First-principles data

With r²SCAN+rVV10, we obtain for Cs₃RbAu₂Sb₂ (space group Pm, monoclinic) a nearest-neighbour Au–Sb distance of 2.65 angstrom, a nearest-neighbour Rb–Au distance of 3.61 angstrom and a nearest-neighbour Cs–Au distance of 3.67 angstrom.
With HSE06, we obtain for (H₃O)CdCl₃ (space group Pnma, orthorhombic) a computed band gap of 5.0 eV.